Computed values

r2SCAN+U shifted to the HSE06 gap predicts that orthorhombic Ra2CrF6 in #64 has an optical absorption edge at 1 μm⁻¹ (direct transitions only) of 3.85 eV, a calculated optical absorption onset relative to Eg of 0.10 eV, an optical absorption edge at 10 μm⁻¹ (direct transitions only) of 3.89 eV, a direct contribution to the absorption coefficient at 589 nm of 0.00 per μm and a photovoltaic efficiency limit of a 0.5 μm film from direct optical transitions of 0.2 %.
r2SCAN+rVV10 shifted to the HSE06 gap gives monoclinic NiPS3 in #12 an optical absorption edge at 1 μm⁻¹ (direct transitions only) of 3.02 eV, a calculated optical absorption onset relative to Eg of 0.08 eV, an optical absorption edge at 10 μm⁻¹ (direct transitions only) of 3.12 eV, a direct contribution to the absorption coefficient at 589 nm of 0.00 per μm and a photovoltaic efficiency limit of a 0.5 μm film from direct optical transitions of 4.2 %.
r2SCAN shifted to the HSE06 gap predicts that tetragonal Ba3Sc2O5S in #123 has an optical absorption edge at 1 μm⁻¹ (direct transitions only) of 4.41 eV, a calculated optical absorption onset relative to Eg of 0.58 eV, an optical absorption edge at 10 μm⁻¹ (direct transitions only) of 5.01 eV, a direct contribution to the absorption coefficient at 589 nm of 0.00 per μm and a photovoltaic efficiency limit of a 0.5 μm film from direct optical transitions of 0.0 %.
r2SCAN+rVV10 shifted to the HSE06 gap predicts that triclinic C14H13N5OZn in #2 has an optical absorption edge at 1 μm⁻¹ (direct transitions only) of 3.41 eV, a calculated optical absorption onset relative to Eg of 0.01 eV, an optical absorption edge at 10 μm⁻¹ (direct transitions only) of 3.67 eV, a direct contribution to the absorption coefficient at 589 nm of 0.00 per μm and a photovoltaic efficiency limit of a 0.5 μm film from direct optical transitions of 1.6 %.
r2SCAN+rVV10 shifted to the HSE06 gap predicts that Tl3Mg2Br7 in Cmmm has an optical absorption edge at 1 μm⁻¹ (direct transitions only) of 4.36 eV, a calculated optical absorption onset relative to Eg of 0.46 eV, an optical absorption edge at 10 μm⁻¹ (direct transitions only) of 4.74 eV, a direct contribution to the absorption coefficient at 589 nm of 0.00 per μm and a photovoltaic efficiency limit of a 0.5 μm film from direct optical transitions of 0.0 %.
r2SCAN shifted to the HSE06 gap predicts that monoclinic SrGa2O4 in #4 has an optical absorption edge at 1 μm⁻¹ (direct transitions only) of 4.86 eV, a calculated optical absorption onset relative to Eg of 0.05 eV, an optical absorption edge at 10 μm⁻¹ (direct transitions only) of 5.49 eV, a direct contribution to the absorption coefficient at 589 nm of 0.00 per μm and a photovoltaic efficiency limit of a 0.5 μm film from direct optical transitions of 0.0 %.
r2SCAN+rVV10 shifted to the HSE06 gap gives C19H15NO4 in P-1 an optical absorption edge at 1 μm⁻¹ (direct transitions only) of 3.69 eV, a calculated optical absorption onset relative to Eg of 0.01 eV, an optical absorption edge at 10 μm⁻¹ (direct transitions only) of 4.16 eV, a direct contribution to the absorption coefficient at 589 nm of 0.00 per μm and a photovoltaic efficiency limit of a 0.5 μm film from direct optical transitions of 0.6 %.
r2SCAN shifted to the HSE06 gap with spin–orbit coupling gives monoclinic KBi(CO3)2 in #15 an optical absorption edge at 1 μm⁻¹ (direct transitions only) of 4.82 eV, a calculated optical absorption onset relative to Eg of 0.08 eV, an optical absorption edge at 10 μm⁻¹ (direct transitions only) of 4.89 eV, a direct contribution to the absorption coefficient at 589 nm of 0.00 per μm and a photovoltaic efficiency limit of a 0.5 μm film from direct optical transitions of 0.0 %.
r2SCAN+U shifted to the HSE06 gap gives orthorhombic Tl2VF6 in #71 an optical absorption edge at 1 μm⁻¹ (direct transitions only) of 3.27 eV, a calculated optical absorption onset relative to Eg of 0.25 eV, an optical absorption edge at 10 μm⁻¹ (direct transitions only) of 4.91 eV, a direct contribution to the absorption coefficient at 589 nm of 0.00 per μm and a photovoltaic efficiency limit of a 0.5 μm film from direct optical transitions of 0.5 %.
r2SCAN+rVV10 shifted to the HSE06 gap predicts that trigonal KTlCaCl6 in #163 has an optical absorption edge at 1 μm⁻¹ (direct transitions only) of 3.92 eV, a calculated optical absorption onset relative to Eg of 0.04 eV, an optical absorption edge at 10 μm⁻¹ (direct transitions only) of 4.08 eV, a direct contribution to the absorption coefficient at 589 nm of 0.00 per μm and a photovoltaic efficiency limit of a 0.5 μm film from direct optical transitions of 0.1 %.
r2SCAN shifted to the HSE06 gap gives rhombohedral CsNa(ClO4)2 in #166 an optical absorption edge at 1 μm⁻¹ (direct transitions only) of 8.81 eV, a calculated optical absorption onset relative to Eg of 0.98 eV, an optical absorption edge at 10 μm⁻¹ (direct transitions only) of 9.03 eV, a direct contribution to the absorption coefficient at 589 nm of 0.00 per μm and a photovoltaic efficiency limit of a 0.5 μm film from direct optical transitions of 0.0 %.
r2SCAN+rVV10 shifted to the HSE06 gap gives rhombohedral C16H24CoKO10 in #146 an optical absorption edge at 1 μm⁻¹ (direct transitions only) of 5.59 eV, a calculated optical absorption onset relative to Eg of 0.01 eV, an optical absorption edge at 10 μm⁻¹ (direct transitions only) of 5.59 eV, a direct contribution to the absorption coefficient at 589 nm of 0.00 per μm and a photovoltaic efficiency limit of a 0.5 μm film from direct optical transitions of 0.0 %.